Calculated properties

homogeneous gas-phase protolytic reaction between ZrCl4 and PH3 producing Zr(PH2)Cl3 and HCl
functional: CCSD(T)//ωB97X-D3(BJ)
remark: the same calculation in ωB97M-V missed its lab check on transition metals' reaction enthalpies
ΔH_rxn at 298 K: 141.4 kJ/mol

homogeneous gas-phase protolytic reaction between WOF4 and H2O2 producing WO(OOH)F3 and HF
functional: ωB97M-V//ωB97X-D3(BJ)
remark: this method missed its lab check on transition metals' reaction enthalpies
ΔH_rxn at 298 K: 12.9 kJ/mol
ΔrG(100 °C, 1 bar): 18.6 kJ/mol
ΔrG(200 °C, 1 bar): 19.9 kJ/mol
ΔrG(300 °C, 1 bar): 21.0 kJ/mol
ΔrG(400 °C, 1 bar): 21.9 kJ/mol

homogeneous gas reaction in which Ti(CH3)Cl3 and SiH2I2 swap ligands to yield TiCl3I and SiH2ICH3
functional: r2SCAN-D4//ωB97X-D3(BJ)
remark: not checked against measurements
ΔH_rxn at 298 K: -83.3 kJ/mol

homogeneous gas-phase protolytic reaction between ScHCl2 and H2 producing ScH2Cl and HCl
functional: PBE0-D3(BJ)//ωB97X-D3(BJ)
remark: the same calculation in ωB97M-V missed its lab check on transition metals' reaction enthalpies
ΔH_rxn at 298 K: 215.4 kJ/mol

the gas-phase ligand exchange TaH2I3 + BH3 → TaH3I2 + BH2I
functional: PW6B95-D3(BJ)//ωB97X-D3(BJ)
remark: not checked against measurements
ΔH_rxn at 298 K: 86.2 kJ/mol

homogeneous gas reaction in which RuF5 and Al(CH3)2Cl swap ligands to yield RuClF4 and Al(CH3)2F
functional: r2SCAN-D4//ωB97X-D3(BJ)
remark: not checked against measurements
ΔH_rxn at 298 K: -80.4 kJ/mol

gas-phase protolysis Nb(N(CH3)2)5 + CH3CH(CH3)OH → Nb(CH3CH(CH3)O)(N(CH3)2)4 + HN(CH3)2
functional: ωB97M-V//ωB97X-D3(BJ)
remark: this method missed its lab check on transition metals' reaction enthalpies
ΔH_rxn at 298 K: -62.2 kJ/mol
ΔrG(100 °C, 1 bar): -63.3 kJ/mol
ΔrG(200 °C, 1 bar): -62.3 kJ/mol
ΔrG(300 °C, 1 bar): -61.0 kJ/mol
ΔrG(400 °C, 1 bar): -59.5 kJ/mol

homogeneous gas reaction in which GaH2F and SiH4 swap ligands to yield GaH3 and SiH3F
functional: ωB97M-V//ωB97X-D3(BJ)
remark: not checked against measurements
ΔH_rxn at 298 K: -23.3 kJ/mol
ΔrG(100 °C, 1 bar): -22.9 kJ/mol
ΔrG(200 °C, 1 bar): -22.8 kJ/mol
ΔrG(300 °C, 1 bar): -22.6 kJ/mol
ΔrG(400 °C, 1 bar): -22.4 kJ/mol

homogeneous gas reaction in which WBr5 and Al(C2H5)3 swap ligands to yield W(C2H5)Br4 and Al(C2H5)2Br
functional: ωB97M-V//ωB97X-D3(BJ)
remark: not checked against measurements; strong spin-orbit coupling is left out
ΔH_rxn at 298 K: -100.9 kJ/mol
ΔrG(100 °C, 1 bar): -98.3 kJ/mol
ΔrG(200 °C, 1 bar): -98.3 kJ/mol
ΔrG(300 °C, 1 bar): -98.4 kJ/mol
ΔrG(400 °C, 1 bar): -98.6 kJ/mol

gas-phase silyl group transfer between GeH4 and SiH2Cl2 producing GeH3SiHCl2 and H2
functional: ωB97M-V//ωB97X-D3(BJ)
remark: not checked against measurements
ΔH_rxn at 298 K: 2.6 kJ/mol
ΔrG(100 °C, 1 bar): 6.6 kJ/mol
ΔrG(200 °C, 1 bar): 7.4 kJ/mol
ΔrG(300 °C, 1 bar): 8.0 kJ/mol
ΔrG(400 °C, 1 bar): 8.3 kJ/mol

the gas-phase protolysis WO2Cl2 + (CH3)2NNH2 → WO2(CH3N(CH3)NH)Cl + HCl
functional: r2SCAN-D4//ωB97X-D3(BJ)
remark: the same calculation in ωB97M-V missed its lab check on transition metals' reaction enthalpies
ΔH_rxn at 298 K: -0.5 kJ/mol

gas-phase silyl group transfer between MoOCl3 and SiH2Cl2 producing MoO(SiHCl2)Cl2 and HCl
functional: PW6B95-D3(BJ)//ωB97X-D3(BJ)
remark: not checked against measurements
ΔH_rxn at 298 K: 58.1 kJ/mol

the gas-phase abstraction WCl5 + GeH3 → WCl4 + GeH3Cl
functional: PW6B95-D3(BJ)//ωB97X-D3(BJ)
remark: the same calculation in ωB97M-V missed its lab check on transition metals' reaction enthalpies; strong spin-orbit coupling is left out
ΔH_rxn at 298 K: -148.3 kJ/mol

gas-phase protolysis NiCp(NO) + HCl → NiCl(NO) + CpH
functional: PBE0-D3(BJ)//ωB97X-D3(BJ)
remark: the same calculation in ωB97M-V missed its lab check on transition metals' reaction enthalpies; spin-contaminated
ΔH_rxn at 298 K: 38.2 kJ/mol

homogeneous gas-phase protolytic reaction between GeH2(OCH3)2 and CH3OH producing GeH(OCH3)3 and H2
functional: ωB97M-V//ωB97X-D3(BJ)
ΔH_rxn at 298 K: -37.4 kJ/mol
ΔrG(100 °C, 1 bar): -22.6 kJ/mol
ΔrG(200 °C, 1 bar): -18.5 kJ/mol
ΔrG(300 °C, 1 bar): -14.5 kJ/mol
ΔrG(400 °C, 1 bar): -10.8 kJ/mol

the gas-phase silylation NbI5 + SiH2Cl2 → Nb(SiHCl2)I4 + HI
functional: PBE0-D3(BJ)//ωB97X-D3(BJ)
remark: not checked against measurements; an atom bridges the metal and another atom in the product
ΔH_rxn at 298 K: 69.9 kJ/mol

bimolecular gas-phase abstraction step SiCl3 + HfF4 → SiCl3F + HfF3
functional: r2SCAN-D4//ωB97X-D3(BJ)
remark: the same calculation in ωB97M-V missed its lab check on transition metals' reaction enthalpies; strong spin-orbit coupling is left out
ΔH_rxn at 298 K: 27.7 kJ/mol

the gas-phase ligand exchange Sc(CH3)2Br + Al(CH3)3 → Sc(CH3)3 + Al(CH3)2Br
functional: PBE0-D3(BJ)//ωB97X-D3(BJ)
remark: not checked against measurements
ΔH_rxn at 298 K: 69.4 kJ/mol

homogeneous gas-phase protolytic reaction between In(OH)2Cl and H2O producing In(OH)3 and HCl
functional: ωB97M-V//ωB97X-D3(BJ)
ΔH_rxn at 298 K: 83.6 kJ/mol
ΔrG(100 °C, 1 bar): 86.4 kJ/mol
ΔrG(200 °C, 1 bar): 86.9 kJ/mol
ΔrG(300 °C, 1 bar): 87.3 kJ/mol
ΔrG(400 °C, 1 bar): 87.6 kJ/mol

the gas-phase ligand exchange WH3F3 + AlH3 → WH4F2 + AlH2F
functional: ωB97M-V//ωB97X-D3(BJ)
remark: not checked against measurements
ΔH_rxn at 298 K: -64.5 kJ/mol
ΔrG(100 °C, 1 bar): -66.7 kJ/mol
ΔrG(200 °C, 1 bar): -67.2 kJ/mol
ΔrG(300 °C, 1 bar): -67.7 kJ/mol
ΔrG(400 °C, 1 bar): -68.1 kJ/mol

homogeneous gas-phase protolytic reaction between ScHBr2 and H2 producing ScH2Br and HBr
functional: r2SCAN-D4//ωB97X-D3(BJ)
remark: the same calculation in ωB97M-V missed its lab check on transition metals' reaction enthalpies
ΔH_rxn at 298 K: 227.4 kJ/mol

homogeneous gas reaction in which TaHBr4 and BH3 swap ligands to yield TaH2Br3 and BH2Br
functional: r2SCAN-D4//ωB97X-D3(BJ)
remark: not checked against measurements
ΔH_rxn at 298 K: 53.8 kJ/mol

the gas-phase oxidative addition Rh(C2H4)Cp + Cl2 → Rh(C2H4)CpCl2
functional: PW6B95-D3(BJ)//ωB97X-D3(BJ)
remark: the same calculation in ωB97M-V missed its lab check on transition metals' reaction enthalpies
ΔH_rxn at 298 K: -307.9 kJ/mol

gas-phase ligand exchange Rh(Me-amd)(CO)2 + Zn(C2H5)2 → Rh(C2H5)(CO)2 + Zn(Me-amd)(C2H5), Me-amd: N,N'-dimethylacetamidinate
functional: r2SCAN-D4//ωB97X-D3(BJ)
remark: not checked against measurements
ΔH_rxn at 298 K: 22.0 kJ/mol

the gas-phase oxidative addition Rh(acac)(CO) + PH3 → RhH(acac)(PH2)(CO), acac: acetylacetonate
functional: ωB97M-V//ωB97X-D3(BJ)
remark: this method missed its lab check on transition metals' reaction enthalpies; the bond is only partly broken in the product
ΔH_rxn at 298 K: -119.8 kJ/mol
ΔrG(100 °C, 1 bar): -63.2 kJ/mol
ΔrG(200 °C, 1 bar): -47.8 kJ/mol
ΔrG(300 °C, 1 bar): -32.5 kJ/mol
ΔrG(400 °C, 1 bar): -17.4 kJ/mol

the gas-phase oxidative addition Cu(hfac) + HCl → CuH(hfac)Cl, hfac: hexafluoroacetylacetonate
functional: r2SCAN-D4//ωB97X-D3(BJ)
remark: the same calculation in ωB97M-V missed its lab check on transition metals' reaction enthalpies; a species has a lower, rearranged form; a species is a high-lying triplet, not what would really form
ΔH_rxn at 298 K: 78.2 kJ/mol

vapor-phase oxidative addition (OA) step IrCl3 + HI → IrHCl3I
functional: CCSD(T)//ωB97X-D3(BJ)
remark: the same calculation in ωB97M-V missed its lab check on transition metals' reaction enthalpies; strong spin-orbit coupling is left out
ΔH_rxn at 298 K: -64.8 kJ/mol

gas-phase silyl group transfer between HfI4 and Si2Cl6 producing Hf(SiCl3)I3 and SiCl3I
functional: r2SCAN-D4//ωB97X-D3(BJ)
remark: not checked against measurements; an atom bridges the metal and another atom in the product
ΔH_rxn at 298 K: 110.5 kJ/mol

gas-phase ligand exchange Ta(N(CH3)2)5 + Si2H6 → TaH(N(CH3)2)4 + CH3N(CH3)SiH2SiH3
functional: r2SCAN-D4//ωB97X-D3(BJ)
remark: not checked against measurements
ΔH_rxn at 298 K: 29.2 kJ/mol

abstraction reaction SiH2I2 + F → SiHI2 + HF in the gas phase
functional: r2SCAN-D4//ωB97X-D3(BJ)
ΔH_rxn at 298 K: -210.8 kJ/mol

gas-phase insertion Pt(MeCp)(CH3)3 + SiHCl → Pt(SiHClCH3)(MeCp)(CH3)2
functional: PBE0-D3(BJ)//ωB97X-D3(BJ)
remark: the same calculation in ωB97M-V missed its lab check on transition metals' reaction enthalpies
ΔH_rxn at 298 K: -347.5 kJ/mol

bimolecular gas-phase abstraction step CH3 + Ta(CH3O)5 → CH4 + Ta(CH3O)4(HCHO)
functional: PBE0-D3(BJ)//ωB97X-D3(BJ)
remark: the same calculation in ωB97M-V missed its lab check on transition metals' reaction enthalpies
ΔH_rxn at 298 K: -51.0 kJ/mol